compound, system, method, remark, result
"methylated a-SiO2 slab modeling SiOCH, bearing 2.8 Si-CH3 groups and 1.4 OH groups per nm²", "reaction O-H* + HfCp2Cl2 → O-Hf(C5H5)2Cl* + HCl (HfCp2Cl2 = dichlorobis(cyclopentadienyl)hafnium), A = 1.45 nm², P = 10 Pa", transition-state theory on HSE06-D3(BJ)//r2SCAN+rVV10, r2SCAN+rVV10 missed its lab check on sticking probabilities; one patch of a glass that a learned potential made; the slab may have a lower form, activation energy for reaction out of the adsorbed state from the Arrhenius equation at 250 °C 0.61 eV; log10[k(250 °C)/s⁻¹] for the adsorbed precursor state reacting 5.8; base-10 logarithm of the reverse rate coefficient in s⁻¹ at 250 °C 8.3; decadic logarithm of the reaction probability per incident molecule at 250 °C -3.4
"OH/NH-covered β-Si3N4(0001), with 6.0 OH nm⁻² and 6.0 NH nm⁻²", "reaction O-H* + HfCp2Me2 → O-Hf(C5H5)2Me* + CH4 (HfCp2Me2 = bis(cyclopentadienyl)dimethylhafnium), A = 1.50 nm², P = 10 Pa", transition-state theory on ωB97M-V//r2SCAN+rVV10, r2SCAN+rVV10 missed its lab check on sticking probabilities; the slab has a lower form, activation energy for reaction out of the adsorbed state from the Arrhenius equation at 250 °C 0.53 eV; log10[k(250 °C)/s⁻¹] for the adsorbed precursor state reacting 6.9; base-10 logarithm of the reverse rate coefficient in s⁻¹ at 250 °C -12.9; decadic logarithm of the reaction probability per incident molecule at 250 °C -4.5
O-bound (ethylcyclopentadienyl)ruthenium fragment from the reaction of (EtCp)2Ru with surface O-H (byproduct EtCpH) on amorphous TiO2 having 4.1 OH per nm², "reaction Ru(EtCp)* + H2 → RuH(EtCp)* + H* (with that H on an atom that held the fragment), A = 1.46 nm², P = 10 Pa", transition-state theory on optB88-vdW//r2SCAN+rVV10, not checked against measurements; includes a rearrangement of the surface; one patch of a glass that a learned potential made; the adsorbed molecule has a nearly broken bond, "activation energy for reaction out of the adsorbed state from the Arrhenius equation at 250 °C 0.60 eV; log10[k(250 °C)/s⁻¹] for the adsorbed precursor state reacting 7.2; log10 of the site-normalized forward reaction rate in s⁻¹ at 250 °C, treating the reaction as irreversible -1.5"
bare Mo(110), "reaction Hf(NMe2)4 → C8H23HfN4* + H* (by C-H scission; Hf(NMe2)4 = tetrakis(dimethylamido)hafnium) at a full inhibitor layer of (dimethylamino)trimethylsilane (bound by SiMe3(NMe2) → SiC5H14N* + ½ H2; 2.0 per nm²), 1.54 nm² cell, gas at 10 Pa", transition-state theory on rev-vdW-DF2//r2SCAN+rVV10, "not checked against measurements; an unconfirmed saddle; the inhibitors move aside, over an unknown barrier; with estimated vibrations", activation energy for reaction out of the adsorbed state from the Arrhenius equation at 250 °C 0.91 eV; log10[k(250 °C)/s⁻¹] for the adsorbed precursor state reacting 0.4; base-10 logarithm of the reverse rate coefficient in s⁻¹ at 250 °C 10.1; decadic logarithm of the reaction probability per incident molecule at 250 °C -15.1
hydroxylated monoclinic ZrO2(-111) with 4.5 bridging OH nm⁻², "reaction O-H* + HfCp2Me2 → O-Hf(C5H5)2Me* + CH4 (HfCp2Me2 = bis(cyclopentadienyl)dimethylhafnium), A = 1.33 nm², P = 10 Pa", transition-state theory on ωB97M-V//r2SCAN+rVV10, r2SCAN+rVV10 missed its lab check on sticking probabilities; includes a rearrangement of the surface, activation energy for reaction out of the adsorbed state from the Arrhenius equation at 250 °C 0.46 eV; log10[k(250 °C)/s⁻¹] for the adsorbed precursor state reacting 7.5
clean copper (111) surface, "reaction C5H4N* + H2O → pyridine + OH* at a full inhibitor layer of pyridine (bound by pyridine → C5H4N* + ½ H2; 4.7 per nm²), A = 1.48 nm², P = 10 Pa", transition-state theory on optB88-vdW//r2SCAN+rVV10, r2SCAN+rVV10 missed its lab check on layers' densities and losses; a higher saddle may lie on the way, activation energy for reaction out of the adsorbed state from the Arrhenius equation at 250 °C 0.87 eV; log10[k(250 °C)/s⁻¹] for the adsorbed precursor state reacting 2.8; base-10 logarithm of the reverse rate coefficient in s⁻¹ at 250 °C 1.9; decadic logarithm of the reaction probability per incident molecule at 250 °C -10.0
bare W(110), "reaction Mo(CO)6 → Mo(CO)5* + CO* at a full inhibitor layer of pyrrole (bound by pyrrole → C4H4N* + ½ H2; 4.7 per nm²), less one molecule per cell,, 1.48 nm² cell, gas at 10 Pa", transition-state theory on r2SCAN+rVV10, "not checked against measurements; from a constrained structure, not a true saddle; with estimated vibrations", "activation energy for reaction out of the adsorbed state from the Arrhenius equation at 250 °C 0.36 eV; base-10 logarithm of the Arrhenius A factor for reaction from the adsorbed precursor state in s⁻¹ at 250 °C 13.1; log10[k(250 °C)/s⁻¹] for the adsorbed precursor state reacting 9.6; base-10 logarithm of the reverse rate coefficient in s⁻¹ at 250 °C 1.1; log10 of the site-normalized forward reaction rate in s⁻¹ at 250 °C, treating the reaction as irreversible 3.4"
amorphous Ta2O5 with 4.7 OH per nm², "reaction [C4H9O3P]H* + HfCl4 → [C4H9O3P]HfCl3* + HCl at a full inhibitor layer of butylphosphonic acid (bound by BuPO3H2 + OH* → PC4H10O3* + H2O; 4.7 per nm²), less one molecule per cell,, 1.27 nm² cell, gas at 10 Pa", transition-state theory on r2SCAN+rVV10, "not checked against measurements; from a constrained structure, not a true saddle; one patch of a glass that a learned potential made; the products lie above the transition state; the reference layer relaxed to a lower form; the slab has a lower form; with estimated vibrations", activation energy for reaction out of the adsorbed state from the Arrhenius equation at 250 °C 0.57 eV; base-10 logarithm of the Arrhenius A factor for reaction from the adsorbed precursor state in s⁻¹ at 250 °C 13.1; log10[k(250 °C)/s⁻¹] for the adsorbed precursor state reacting 7.6; decadic logarithm of the reaction probability per incident molecule at 250 °C 0.0
clean ruthenium (0001) surface, "reaction Ru(tmm)(CO)3 → C7H5O3Ru* + H* (by C-H scission; Ru(tmm)(CO)3 = tricarbonyl(trimethylenemethane)ruthenium) at a full inhibitor layer of trimethoxy(propyl)silane (bound by Si(nPr)(OMe)3 → SiC6H15O3* + ½ H2; 1.9 per nm²), A = 1.57 nm², P = 10 Pa", transition-state theory on optB88-vdW//r2SCAN+rVV10, "not checked against measurements; an unconfirmed saddle; the inhibitors move aside, over an unknown barrier; with estimated vibrations", activation energy for reaction out of the adsorbed state from the Arrhenius equation at 250 °C 0.78 eV; log10[k(250 °C)/s⁻¹] for the adsorbed precursor state reacting 4.9; base-10 logarithm of the reverse rate coefficient in s⁻¹ at 250 °C 7.8; decadic logarithm of the reaction probability per incident molecule at 250 °C -7.4
H-terminated Si(110) (one H per top-layer Si atom), "reaction Si-H* + B2H6 → Si-B2H5* + H2, A = 1.25 nm², P = 10 Pa", transition-state theory on ωB97M-V//r2SCAN+rVV10, r2SCAN+rVV10 missed its lab check on sticking probabilities; a lower path may exist, activation energy for reaction out of the adsorbed state from the Arrhenius equation at 250 °C 1.99 eV; log10[k(250 °C)/s⁻¹] for the adsorbed precursor state reacting -7.6; base-10 logarithm of the reverse rate coefficient in s⁻¹ at 250 °C 6.8; decadic logarithm of the reaction probability per incident molecule at 250 °C -20.7
amorphous Al2O3 film surface with an areal OH density of 7.2/nm², "reaction O-H* + AlMe2(OiPr) → O-AlMe2* + iPrOH (AlMe2(OiPr) = isopropoxodimethylaluminium) at a full inhibitor layer of acetic acid (bound by AcOH + OH* → C2H3O2* + H2O; 5.4 per nm²), A = 1.11 nm², P = 10 Pa", transition-state theory on r2SCAN+rVV10, not checked against measurements; one patch of a glass that a learned potential made; the reference layer relaxed to a lower form; the slab has a lower form; with estimated vibrations, activation energy for reaction out of the adsorbed state from the Arrhenius equation at 250 °C 2.30 eV; base-10 logarithm of the Arrhenius A factor for reaction from the adsorbed precursor state in s⁻¹ at 250 °C 13.1; log10[k(250 °C)/s⁻¹] for the adsorbed precursor state reacting -9.1; base-10 logarithm of the reverse rate coefficient in s⁻¹ at 250 °C 7.5; decadic logarithm of the reaction probability per incident molecule at 250 °C -18.0
(0001) face of 4H-SiC with a single OH on every outermost silicon, "reaction OH* + BuSH → SBu* + H2O (BuSH = butanethiol), A = 0.98 nm², P = 10 Pa", transition-state theory on rev-vdW-DF2//r2SCAN+rVV10, this method missed its lab check on sticking probabilities; a higher saddle may lie on the way; on the hexagonally stacked one of this polytype's two terraces, activation energy for reaction out of the adsorbed state from the Arrhenius equation at 250 °C 3.11 eV; log10[k(250 °C)/s⁻¹] for the adsorbed precursor state reacting -19.5; base-10 logarithm of the reverse rate coefficient in s⁻¹ at 250 °C -9.1; decadic logarithm of the reaction probability per incident molecule at 250 °C -33.3
bare TiN(100), "reaction Ru(PhEt)(Et-chd) → Ru(PhEt)* + Et-chd* (Ru(PhEt)(Et-chd) = (1-ethyl-1,4-cyclohexadiene)(ethylbenzene)ruthenium) at a full inhibitor layer of acetic acid (bound by AcOH → C2H3O2* + ½ H2; 5.6 per nm²), less one molecule per cell,, 1.78 nm² cell, gas at 10 Pa", transition-state theory on r2SCAN+rVV10, "not checked against measurements; a spectator ligand has slipped on or left its metal; from a constrained structure, not a true saddle; with estimated vibrations", activation energy for reaction out of the adsorbed state from the Arrhenius equation at 250 °C 3.16 eV; base-10 logarithm of the Arrhenius A factor for reaction from the adsorbed precursor state in s⁻¹ at 250 °C 13.9; log10[k(250 °C)/s⁻¹] for the adsorbed precursor state reacting -16.5; base-10 logarithm of the reverse rate coefficient in s⁻¹ at 250 °C -17.1; decadic logarithm of the reaction probability per incident molecule at 250 °C -25.6
amorphous HfO2 film surface with an areal OH density of 6.7/nm², "reaction O-H* + MoCl5 → O-MoCl4* + HCl at a full inhibitor layer of (dimethylamino)trimethylsilane (bound by SiMe3(NMe2) + H* → SiC3H9* + C2H7N; 2.5 per nm²), less one molecule per cell,, A = 1.19 nm², P = 10 Pa", transition-state theory on optB88-vdW//r2SCAN+rVV10, "not checked against measurements; from a constrained structure, not a true saddle; one patch of a glass that a learned potential made; the true top may be higher; with estimated vibrations", activation energy for reaction out of the adsorbed state from the Arrhenius equation at 400 °C 1.85 eV; log10[k(400 °C)/s⁻¹] for the adsorbed precursor state reacting -0.6; decadic logarithm of the reaction probability per incident molecule at 400 °C -4.5
AlN(0001) surface terminated by NH2 on three quarters of the top Al and by NH3 on the remaining quarter, "reaction N-H* + Hf(NMe2)4 → N-Hf(NMe2)3* + HNMe2 (Hf(NMe2)4 = tetrakis(dimethylamido)hafnium), A = 1.00 nm², P = 10 Pa", transition-state theory on r2SCAN+rVV10, this method missed its lab check on sticking probabilities; crowded by its periodic images; the polar slab has an unscreened field, activation energy for reaction out of the adsorbed state from the Arrhenius equation at 250 °C 0.58 eV; base-10 logarithm of the Arrhenius A factor for reaction from the adsorbed precursor state in s⁻¹ at 250 °C 11.1; log10[k(250 °C)/s⁻¹] for the adsorbed precursor state reacting 5.5; decadic logarithm of the reaction probability per incident molecule at 250 °C -8.2
bare C54-TiSi2(001), "reaction Ru(dmpd)2 → C14H21Ru* + H* (by C-H scission; Ru(dmpd)2 = bis(2,4-dimethylpentadienyl)ruthenium), 1.57 nm² cell, gas at 10 Pa", transition-state theory on rev-vdW-DF2//r2SCAN+rVV10, this method missed its lab check on sticking probabilities; a higher saddle may lie on the way; crowded by its periodic images; includes a rearrangement of the surface; other bonds change too; the adsorbed molecule has a nearly broken bond; the slab has a lower form, activation energy for reaction out of the adsorbed state from the Arrhenius equation at 250 °C 0.99 eV; log10[k(250 °C)/s⁻¹] for the adsorbed precursor state reacting 2.1
"OH-covered Cu2O(100) (5.6 bridging OH per nm²), a model for native Cu oxide", "reaction [C5H7O2]* + Hf(NMe2)4 → NMe2* + [C5H7O2]Hf(NMe2)3* (Hf(NMe2)4 = tetrakis(dimethylamido)hafnium) at a full inhibitor layer of acetylacetone (enol) (bound by Hacac + OH* → C5H7O2* + H2O; 2.8 per nm²), A = 1.43 nm², P = 10 Pa", transition-state theory on rev-vdW-DF2//r2SCAN+rVV10, "not checked against measurements; from a constrained structure, not a true saddle; with estimated vibrations", "activation energy for reaction out of the adsorbed state from the Arrhenius equation at 250 °C 1.90 eV; log10[k(250 °C)/s⁻¹] for the adsorbed precursor state reacting -8.4; log10 of the site-normalized forward reaction rate in s⁻¹ at 250 °C, treating the reaction as irreversible -19.5"
"amorphous MoO3 slab with a surface OH density of 4.1 per nm², modeling the native oxide on molybdenum", "reaction [C2H5O]* + MoCl5 → Cl* + [C2H5O]MoCl4 at a full inhibitor layer of ethanol (bound by EtOH + OH* → C2H5O* + H2O; 3.4 per nm²), A = 1.46 nm², P = 10 Pa", transition-state theory on optB88-vdW//r2SCAN+rVV10, "not checked against measurements; from a constrained structure, not a true saddle; one patch of a glass that a learned potential made; the products lie above the transition state; with estimated vibrations", activation energy for reaction out of the adsorbed state from the Arrhenius equation at 400 °C 0.68 eV; log10[k(400 °C)/s⁻¹] for the adsorbed precursor state reacting 8.1; decadic logarithm of the reaction probability per incident molecule at 400 °C 0.0